Simulation summary

We ran DFT (PBE) on Hf1 O7 Si1 W1 in P63mc and found that its density is 4.21 g/cm³, its energy above competing phases is 16 meV/atom and its cohesive energy is 6.86 eV/atom.
When Ag1 Cd1 in Fd-3m is calculated with r2SCAN meta-GGA, the net moment is 0.0 μB per atom.
When Cl6 Pb2 Yb1 in C2/m is calculated with r2SCAN meta-GGA, the density is 5.09 g/cm³, the cohesive energy is 3.50 eV/atom and the states at Fermi level is 0.46 per eV per atom.
We ran r2SCAN meta-GGA on Al1 H4 Li1 in C2221 and found that its computed least direct gap is 5.85 eV.